| Formula | Space group | Case | Theory | Remark | Si-29 contact hyperfine constant [MHz] | ²⁹Si anisotropic HFCC A_aniso (A∥ = A_iso + 2A_aniso) [MHz] |
|---|---|---|---|---|---|---|
| diamond cubic Si | Fd-3m | interstitial Ca, charge +1, spin 1/2, about C3v symmetry, nucleus: Si with 4 Si at 2.35 to 2.36 Å, 4.56 Å from the atom with the most spin, mean of 3 alike | DD-PBE0 on HSE06 geometries | probably depends on the cell's size; the isotropic part lacks core polarization | -32.5 | 0.14 |
| beta-carborundum | - | C vacancy, 3C polytype, charge +1, spin 1/2, about Cs symmetry, nucleus: Si with 4 C at 1.88 to 1.89 Å, 5.44 Å from the atom with the most spin, mean of 4 alike | hybrid DFT (HSE06) | the isotropic part lacks core polarization | -9.74 | -1.25 |
| beta-trisilicon tetranitride | - | Mg at the Si position, charge -1, spin 1/2, about Cs symmetry, nucleus: Si with 4 N at 1.64 to 1.77 Å, 3.52 Å from the atom with the most spin, mean of 2 alike | PBEsol on HSE06 geometries | the isotropic part lacks core polarization | 3.58 | -0.33 |
| sinoite (disilicon dinitride oxide) | - | O vacancy neighboring a N-on-O antisite, charge 0, spin 1/2, about Cs symmetry, nucleus: Si with 1 O at 1.63 Å and 3 N at 1.72 Å, 4.16 Å from the atom with the most spin, mean of 2 alike | PBEsol on HSE06 geometries | the isotropic part lacks core polarization | -6.85 | -0.89 |
| alpha-quartz silicon(IV) oxide | P3_221, No. 154 | Ga at the Si position, charge +1, spin 1, about C1 symmetry, nucleus: Si with 4 O at 1.58 to 1.69 Å, 1.69 Å from the atom with the most spin, the higher in isotropic coupling's size of 2 such | r²SCAN on HSE06 geometries | HSE06, which gave the structure, may spread the hole too far; the isotropic part lacks core polarization | 15.5 | -0.28 |
| zinc-blende Si0.5Ge0.5 | - | Si vacancy, an ordered alloy, charge +1, spin 1/2, about C3v symmetry, nucleus: Si with 4 Ge at 2.40 to 2.41 Å, 2.41 Å from the atom with the most spin, mean of 3 alike | PBEsol on HSE06 geometries | sensitive to the k-mesh; the isotropic part lacks core polarization | -10.2 | -3.69 |